{"formula": "clean TiN(100)", "case": "reaction BuSH → SBu* + H* (by S-H scission, on the surface's metal atoms; BuSH = butanethiol), supercell area of 1.16 nm²", "xc": "r²SCAN+rVV10", "remark": "a structure isn't fully relaxed", "d_TS(S–H) of the bond cleaved in the reaction [angstrom]": 1.78, "lower limit on the imaginary-mode wavenumber at the TS [cm^-1]": 1014, "ZPE(TS) − ZPE(separated reactants) [eV]": -0.14}
{"formula": "pristine Cu(111)", "case": "reaction CF3C2H4SH → C3H4F3S* + H* (by S-H scission), supercell area of 0.88 nm²", "xc": "r²SCAN+rVV10", "d_TS(S–H) of the bond cleaved in the reaction [angstrom]": 1.67, "lower limit on the imaginary-mode wavenumber at the TS [cm^-1]": 911, "ZPE(TS) − ZPE(separated reactants) [eV]": -0.13}
{"formula": "pristine NiSi(010) in the Pnma setting, where b is the smallest lattice parameter", "case": "reaction BuSH → SBu* + H* (by S-H scission; BuSH = butanethiol), supercell area of 1.13 nm²", "xc": "r²SCAN+rVV10", "remark": "the slab has a lower form", "d_TS(S–H) of the bond cleaved in the reaction [angstrom]": 1.48, "lower limit on the imaginary-mode wavenumber at the TS [cm^-1]": 233, "ZPE(TS) − ZPE(separated reactants) [eV]": -0.08}